DFT results

[r²SCAN] an O vacancy with added H near the interface of Al2O3 on GaN(0001), 2.7 Å into the amorphous Al2O3 from interface 1, the Ga face, (0001), of GaN against Al2O3 (remark: one site in one model; includes a wider rearrangement of the stack; a lower structure may be missing; not checked against measurements): hydrogen binding energy referenced to the isolated atom in the n-type limit (Fermi energy at the CBM of GaN, positive if favorable) = 2.07 eV
[HISS] an N dangling bond (backed by two Si) with added H near the interface of Si3N4 on the polar faces of Al0.25Ga0.75N, 2.8 Å into the amorphous Si3N4 from interface 1, the metal face, (0001), of Al0.25Ga0.75N against Si3N4 (remark: one site in one model; a lower structure may be missing; not checked against measurements): E_bind of H (isolated-atom reference, positive = stable against loss of the atom), same charge 0 with and without the atom = 4.90 eV, binding energy with respect to free atomic hydrogen for a mid-gap Fermi level in Al0.25Ga0.75N (positive means favourable) = 4.58 eV, hydrogen binding energy referenced to the isolated atom in the n-type limit (Fermi energy at the CBM of Al0.25Ga0.75N, positive if favorable) = 2.27 eV
[HISS] S_C associated with H near the interface of SiO2 on 4H-SiC(11-20), d = 2.2 Å into 4H-SiC from interface 1 (remark: one site in one model; includes a wider rearrangement of the stack; not checked against measurements): energy released on capture of an isolated hydrogen atom from vacuum (EF − EV = 0 in 4H-SiC) = 3.31 eV
[HSE06] Fe on Ga's site with added H near the interface of amorphous SiO2 on amorphous InGaZnO4, 2.6 Å into the amorphous InGaZnO4 from interface 1 (remark: one site in one model; includes a wider rearrangement of the stack; not checked against measurements): E_bind of H (isolated-atom reference, positive = stable against loss of the atom), same charge +2 with and without the atom = 5.09 eV, energy released on binding a free H atom, with the Fermi level at the valence-band maximum of amorphous InGaZnO4 = 5.63 eV
[r²SCAN] Mg on Ga's site with added H near the interface of amorphous Al2O3 on β-Ga2O3(-201), 2.2 Å inside β-phase Ga2O3 from interface #1 (remark: one site in one model; its depth differs with its charge; not checked against measurements): binding energy (positive if bound) relative to a free H atom (Fermi level at the VBM of β-Ga2O3) = 5.09 eV, binding energy (positive if bound) relative to a free H atom (Fermi level at mid-gap of β-Ga2O3) = 3.58 eV, binding energy (positive if bound) relative to a free H atom (Fermi level at the CBM of β-Ga2O3) = 2.07 eV
[HSE06] substitutional N on an O site with added H near the amorphous Al2O3/amorphous InGaZnO4 interface, 6.6 Å from interface 2 on the amorphous InGaZnO4 side (remark: one site in one model; includes a wider rearrangement of the stack; the passivant doesn't stay bonded at the defect; not checked against measurements): Eb(H) at EF = EC of a-InGaZnO4 (vs. free H atom, Eb > 0 means bound) = 3.29 eV